orthorhombic Cu₂GeS₂Te in Imm2 / rVV10 (remark: doubtful: it includes the strain energy of another functional's geometry) / formation energy from the elements -0.28 eV per atom
trigonal Mo₃S₄Se₂ in P3m1 / DFT (LDA) (remark: doubtful: it includes the strain energy of another functional's geometry) / formation energy from the elements -0.95 eV per atom
MoRh3Al2 in P4/mmm / MACE-MPA-0 (machine-learned potential) / formation energy from the elements -0.76 eV per atom
Mo2Co5Ru in Amm2 / DFT (r2SCAN) (remark: doubtful: it includes the strain energy of another functional's geometry) / formation energy from the elements 0.12 eV per atom
Nb7Pt in I4/mmm / DFT (r2SCAN) / formation energy from the elements -0.22 eV per atom
Co2AlPb2 in P-3m1 / DFT (PBEsol) / formation energy from the elements 0.13 eV per atom
cubic Sn₂C in Fm3̄m / hybrid DFT (HSE06) / formation energy from the elements 1.58 eV per atom
Cu2CoPbSe4 in I-42m / vdW-DF-cx (remark: doubtful: it includes the strain energy of another functional's geometry) / formation energy from the elements -0.12 eV per atom